First-principles data

formula & symmetry & case & functional & remark & minimum Ca–Ca nearest-neighbor distance [Å] & shortest Ca–Al distance [Å] & minimum Al–Al nearest-neighbor distance [Å] \\
\hline
tetragonal CaAl$_{4}$ & I4/mmm, #139 & random vacancies on the Al sublattice, c = 6.0/100 per lattice site, or 8% relative to Al sites only & PBEsol & the lattice partly rebuilt itself on relaxing; a cell changed shape, which a film might not allow & 3.88 & 3.04 & 2.50 \\